First-principles data

- C$_4$H$_{12}$I$_4$N$_2$ (space group P-1): rVV10 (remark: doubtful) electron effective mass m* 1.25 m_e